Computed values

Crystal & Symmetry & Functional & Remark & Density of states within about 0.2 eV of the Fermi level [states/eV per atom] & Spin polarisation near the Fermi level [%] & Largest spin moment on one atom [μB] \\
\hline
Ti2VMn2Zn3 & Amm2 & revPBE & doubtful & 0.728 & 11.70 & 2.360 \\